DFT results

According to r²SCAN on r²SCAN+rVV10 geometries, an F atom (in BF2; bonded to B) of reacted BF3 (split into BF2 (on N and Si) and F (on Si)) on clean (0001) surface of β-Si3N4 (adsorbed at an areal density of 0.67/nm²) (remark: the surface is metastable, as it has a lower form; other products may be lower) has a Bader atomic charge q(F) in the electronic ground state of -0.81 e, a Bader charge of F with the core hole (hole charge included) of 0.01 e and an adsorbate's uptake of Bader electrons in response to core ionisation (overstates the charge transfer) of 0.27.
At the r²SCAN-D4/SMD//B3LYP-D4 level, hydrolytic Si–N scission mediated by aqueous H3PO4 in a SiF3-NHSiF3 cluster representing silicon nitride (1 M etchant, 3 more waters treated explicitly, associative channel) (remark: this method missed its lab check; ωB97M-V's Si-N barriers are far below those from measured etch rates) shows a Gibbs energy of activation at 25 °C taken as the largest increase from the reactants or any preceding minimum of 38.5 kJ/mol and a decadic logarithm of the Eyring–Polanyi rate per bond in s⁻¹ at 25 °C with etchant at 1 mol dm⁻³ of 6.1.
At the transition-state theory on RPBE with PBEsol's prefactor level, W/Pt(111) (single adatom, 1.5% biaxial tensile strain) (remark: not checked against measurements; the prefactor is assumed, and may be tenfold off) shows a per-path rate constant for adatom exchange with a surface atom at 25 °C of 11000 s⁻¹, a per-path rate constant for adatom exchange with a surface atom at 100 °C of 590000 s⁻¹, a per-path rate constant for adatom exchange with a surface atom at 250 °C of 5.4e+07 s⁻¹ and a per-path rate constant for adatom exchange with a surface atom at 400 °C of 6.6e+08 s⁻¹.
According to optB88-vdW//rev-vdW-DF2, the reaction Al(C2H5)2(EtCp)* → Al(C2H5)2* + (EtCp)* on Al/Ru-terminated RuAl(110) (remark: the same calculation in rev-vdW-DF2 missed its lab check; an adsorbate's ring lies on the surface, and has nearly left its metal) has an ETS − EIS, with the adsorbed reactant as initial state of 0.17 eV.